Computed values

formula & system & functional & remark & ⁷¹Ga quadrupole coupling C_Q (eQV_zz/h) [MHz] & quadrupole asymmetry parameter η \\
\hline
a-InGaZnO$_{4}$ obtained at a quenching rate of 3 K ps⁻¹ & Ga atom (neighbours O at 1.81, 1.82, 1.88 and 1.92 Å; nearest metal Zn at 3.05 Å; 2.86 Å from the defect) at interstitial H (charge +1; as a hydroxyl; nearest metals Zn at 2.5 Å, In at 2.6 Å, Ga at 2.9 Å, Zn at 2.9 Å and Zn at 3.1 Å) & HSE06 on r2SCAN geometries & such values missed their lab check; a learned potential made the glass; includes a lasting rearrangement of the glass; the sign means little, as η is near 1 & 11.1 & 0.90 \\